With LAK on r2SCAN geometries, we obtain for a Zn atom (bonded to 4 O at 1.88 to 2.07 Å) in non-crystalline In-Zn oxide of metal composition In:Zn = 1:2 (pristine, quenched model 4) (remark: such values missed their lab check; a learned potential made the glass) an electric quadrupole interaction constant C_Q(⁶⁷Zn) of 31.0 MHz.

Calculations on a Zn atom (bonded to 4 O; 2.49 Å from the defect) at interstitial H (charge +1; as a hydroxyl; nearest metals Zn at 2.3 Å, Zn at 2.4 Å, Zn at 2.5 Å, Zn at 2.5 Å and Zn at 2.8 Å) in non-crystalline In-Zn oxide of metal composition In:Zn = 1:5 with HSE06 on r2SCAN geometries (remark: such values missed their lab check; a learned potential made the glass) yield an electric quadrupole interaction constant C_Q(⁶⁷Zn) of 23.2 MHz.

With r2SCAN, we obtain for a Zn atom (bonded to 4 O; 3.49 Å from the defect) at an O vacancy with one H 4.1 Å away (charge -1; as H on metal; the missing O was bonded to 2 Ga and 1 Zn; the metals nearest to the vacant site are Zn at 1.3 Å, Ga at 1.4 Å, Ga at 2.5 Å, Ga at 3.3 Å and Ga at 3.7 Å) in amorphous Ga-Zn oxide (Ga:Zn = 2:1) (remark: such values missed their lab check; a learned potential made the glass; metals trap two of the electrons; includes a lasting rearrangement of the glass) an electric quadrupole interaction constant C_Q(⁶⁷Zn) of 25.1 MHz and a η (EFG) of 0.14.

With r2SCAN with semicore states, we obtain for a Zn atom (bonded to 4 O at 1.88 to 2.10 Å) (the higher in coupling of 2 such) in non-crystalline Ga-Zn oxide of metal composition Ga:Zn = 1:2 (pristine, quenched model 7) (remark: such values missed their lab check; a learned potential made the glass) an electric quadrupole interaction constant C_Q(⁶⁷Zn) of 32.5 MHz.

Calculations on a Zn atom (bonded to 5 O; to 4 O without the defect; 2.65 Å from the defect) at interstitial H (charge -1; as a hydroxyl; nearest metals In at 2.3 Å, In at 2.5 Å, Zn at 2.5 Å, Zn at 2.6 Å and Zn at 2.7 Å) in amorphous In-Ga-Zn-O (In:Ga:Zn = 2:1:3) with LAK on r2SCAN geometries (remark: such values missed their lab check; a learned potential made the glass; metals trap two of the electrons, and in HSE06 such forms are almost never as stable as charge +1) yield an electric quadrupole interaction constant C_Q(⁶⁷Zn) of 14.9 MHz.

Calculations on a Zn atom (bonded to 4 O; 2.63 Å from the defect) at interstitial H (charge -1; as a hydroxyl; nearest metals Zn at 2.6 Å, In at 2.7 Å, Ga at 2.8 Å, Zn at 2.8 Å and In at 2.8 Å) in amorphous In-Ga-Zn-O (In:Ga:Zn = 5:1:6) with HSE06 on r2SCAN geometries (remark: such values missed their lab check; a learned potential made the glass; it may ionize in a larger cell; metals trap two of the electrons, and in HSE06 such forms are almost never as stable as charge +1) yield an electric quadrupole interaction constant C_Q(⁶⁷Zn) of 16.9 MHz.

Calculations on a Zn atom (bonded to 4 O; 2.34 Å from the defect) at an O vacancy holding one H (charge -1; as H on metal; the missing O was bonded to 1 In, 1 Ga and 2 Zn; nearest metals Zn at 1.9 Å, Zn at 2.0 Å, Ga at 2.0 Å, In at 2.2 Å and Zn at 2.8 Å) in amorphous In-Ga-Zn-O (In:Ga:Zn = 1:3:6) with r2SCAN (remark: such values missed their lab check; a learned potential made the glass; it may ionize in a larger cell; metals trap two of the electrons, and in HSE06 such forms are almost never as stable as charge +1) yield an electric quadrupole interaction constant C_Q(⁶⁷Zn) of 31.1 MHz and a η (EFG) of 0.25.

With HSE06 on r2SCAN geometries, we obtain for a Zn atom (bonded to 4 O; 2.57 Å from the defect) at interstitial H (charge +1; as a hydroxyl; nearest metals Zn at 2.3 Å, Zn at 2.3 Å, Zn at 2.4 Å, Zn at 2.6 Å and Zn at 2.9 Å) in non-crystalline Ga-Zn oxide of metal composition Ga:Zn = 1:5 (remark: such values missed their lab check; a learned potential made the glass) an electric quadrupole interaction constant C_Q(⁶⁷Zn) of 13.3 MHz.

With HSE06 on r2SCAN geometries, we obtain for a Zn atom (bonded to 4 O; 3.96 Å from the defect) at an O vacancy (charge +2; the missing O was bonded to 4 In; nearest metals In at 1.7 Å, In at 2.5 Å, In at 2.7 Å, In at 2.7 Å and Zn at 3.5 Å) in non-crystalline In-Zn oxide of metal composition In:Zn = 1:1 (remark: such values missed their lab check; a learned potential made the glass; the structure isn't a minimum in HSE06) an electric quadrupole interaction constant C_Q(⁶⁷Zn) of -18.1 MHz.

With LAK on r2SCAN geometries, we obtain for a Zn atom (with a share of the trapped electrons; neighbours O at 1.92, 2.05 and 2.29 Å; nearest metal Ga at 2.33 Å; 4.18 Å from the defect) at interstitial H (charge -1; as a hydroxyl; nearest metals Zn at 2.4 Å, Zn at 2.4 Å, Zn at 2.5 Å, Zn at 2.6 Å and Ga at 2.7 Å) in amorphous Ga-Zn oxide (Ga:Zn = 1:1) (remark: such values missed their lab check; a learned potential made the glass; metals trap two of the electrons; includes a lasting rearrangement of the glass) an electric quadrupole interaction constant C_Q(⁶⁷Zn) of -30.0 MHz and a η (EFG) of 0.79.

With r2SCAN, we obtain for a Zn atom (bonded to 4 O; 4.00 Å from the defect) at an O vacancy holding two H (charge 0; as two H on metals; the missing O was bonded to 1 Ga and 2 Zn; nearest metals Ga at 1.9 Å, Zn at 1.9 Å, Zn at 2.1 Å, Zn at 3.1 Å and Ga at 3.3 Å) in amorphous In-Ga-Zn-O (In:Ga:Zn = 1:1:2) (remark: such values missed their lab check; a learned potential made the glass) an electric quadrupole interaction constant C_Q(⁶⁷Zn) of 37.8 MHz and a η (EFG) of 0.47.

Calculations on a Zn atom (bonded to 4 O; to 5 O without the defect; 3.81 Å from the defect) at an O vacancy with one H 2.1 Å away (charge -1; as H on metal; the missing O was bonded to 2 In, 1 Ga and 1 Zn; the metals nearest to the vacant site are In at 1.3 Å, In at 2.1 Å, Ga at 2.3 Å, Zn at 2.7 Å and Ga at 3.4 Å) in amorphous InGaZnO4 (cooled at 3 K/ps) with LAK on r2SCAN geometries (remark: such values missed their lab check; a learned potential made the glass; metals trap two of the electrons, and in HSE06 such forms are almost never as stable as charge +1) yield an electric quadrupole interaction constant C_Q(⁶⁷Zn) of -23.7 MHz.